First-principles data

DFT-PBE run on C₂N₂Nb₃V (space group #156), Cl substituting for C (next to 3 Nb and 3 V), 25% Cl finished: density of states within about 0.4 eV of the Fermi level = 0.599 states/eV per atom, spin polarisation near the Fermi level = 11.21 %, net spin moment of the cell = 1.69 μB, largest spin moment on one atom = 0.983 μB
DFT-PBEsol run on ordered YNi₄Ga₀.₅Al₀.₅ (space group #65), neutral interstitial C, 36-atom cell finished: density of states within about 0.4 eV of the Fermi level = 0.647 states/eV per atom
DFT-PBE run on Au₃Pt₅ (space group #139), Ag substituting for Au (next to 4 Au and 8 Pt), 1 in 12 finished: density of states within about 0.4 eV of the Fermi level = 0.918 states/eV per atom
DFT-PBEsol run on ordered Zr₀.₂₅Ti₀.₇₅Si₂ (space group #38), neutral vacancy on the Si sublattice (next to 4 Si, 3 Ti and 1 Zr), 36-atom cell finished: density of states within about 0.4 eV of the Fermi level = 0.300 states/eV per atom
rev-vdW-DF2 run on Mo₂ReS₈V (space group #25), neutral antisite Mo on the S sublattice (next to 2 Mo and 1 Re), 24-atom cell finished: density of states within about 0.4 eV of the Fermi level = 0.300 states/eV per atom
DFT (LDA) run on Co₂GeLa (space group #166) finished: density of states within about 0.4 eV of the Fermi level = 0.956 states/eV per atom
DFT (r2SCAN) run on ordered Ta₀.₄Nb₀.₆N (space group #187), neutral vacancy on the N sublattice (site 1 of 3), 40-atom cell finished: density of states within about 0.4 eV of the Fermi level = 0.160 states/eV per atom
vdW-DF run on ordered W₀.₅Mo₀.₅STe (space group #6), As substituting for S (site 4 of 4), 12.5% As (remark: doubtful: it relaxed to a cell whose proportions differ from the given one's by over 8%) finished: density of states within about 0.4 eV of the Fermi level = 0.350 states/eV per atom
DFT (LDA) run on Ti2Sn2S5Te3 (space group Pm) (remark: doubtful: the average over energy may be far from the value at the Fermi level itself, and can even change the other way) finished: density of states within about 0.4 eV of the Fermi level = 0.371 states/eV per atom
DFT (LDA) run on WMo7N8 (space group P-6m2), B substituting for N (site 4 of 4), 12.5% B (remark: doubtful: the average over energy may be far from the value at the Fermi level itself, and can even change the other way) finished: density of states within about 0.4 eV of the Fermi level = 0.364 states/eV per atom
DFT (r2SCAN) run on L12 Pt3Pb (space group Pm-3m), Sb substituting for Pb, 1 in 8 finished: density of states within about 0.4 eV of the Fermi level = 0.327 states/eV per atom
DFT-PBEsol run on NbWSSe3 (space group P3m1), neutral W vacancy, 24-atom cell finished: density of states within about 0.4 eV of the Fermi level = 0.673 states/eV per atom
LAK run on Hf3W3C5 (space group Cm), Ta substituting for Hf (site 1 of 2), 16.7% Ta finished: density of states within about 0.4 eV of the Fermi level = 0.339 states/eV per atom
DFT-PBEsol run on Al₂C₄Nb₃Ti₃ (space group #164), In substituting for Al, 16.7% In finished: density of states within about 0.4 eV of the Fermi level = 0.308 states/eV per atom
SCAN run on MoO₅V (space group #85), N substituting for O (1-fold site), 10% N finished: density of states within about 0.4 eV of the Fermi level = 0.037 states/eV per atom, spin polarisation near the Fermi level = 49.95 %, net spin moment of the cell = 1 μB, largest spin moment on one atom = 0.889 μB
DFT (r2SCAN) run on CsO₆Os₂ (space group #141), Cl substituting for O, 1 in 24 finished: density of states within about 0.4 eV of the Fermi level = 0.516 states/eV per atom
DFT-PBEsol run on MoNbW (space group #156), Zr substituting for Nb, 1 in 9 finished: density of states within about 0.4 eV of the Fermi level = 0.533 states/eV per atom
DFT-PBE run on SrAl2Si2 (space group P-3m1), neutral Al interstitial, 30-atom cell (remark: doubtful) finished: density of states within about 0.4 eV of the Fermi level = 0.188 states/eV per atom
DFT (LDA) run on CNTi₂ (space group #166) finished: density of states within about 0.4 eV of the Fermi level = 0.316 states/eV per atom
PW91 run on Bi₈PdPt₃ (space group #148) finished: density of states within about 0.4 eV of the Fermi level = 0.435 states/eV per atom
WC run on A7 Sb finished: density of states within about 0.4 eV of the Fermi level = 0.181 states/eV per atom
DFT (LDA) run on PbGeCSi (space group R3m), N substituting for C, 25% N finished: density of states within about 0.4 eV of the Fermi level = 0.154 states/eV per atom
DFT (r2SCAN) run on Hf3TiN2 (space group Cc), Nb substituting for Ti, 1 in 6 finished: density of states within about 0.4 eV of the Fermi level = 0.408 states/eV per atom
DFT (LDA) run on HfSe₆TiZr (space group #156), neutral vacancy on the Se sublattice (site 6 of 6), 36-atom cell (remark: doubtful: the average over energy may be far from the value at the Fermi level itself, and can even change the other way) finished: density of states within about 0.4 eV of the Fermi level = 0.335 states/eV per atom